Simulation summary

| crystal | system | theory | remark | fraction of sites with stable charge state +1 [%] |
|---|---|---|---|---|
| substitutional H on an O site in amorphous indium scandium oxide (In/Sc = 5/1) | E$_F$ = E$_C$, 5 sampled sites capable of trapping electrons | r2SCAN meta-GGA | a learned potential made the glass; not checked against measurements | 100 |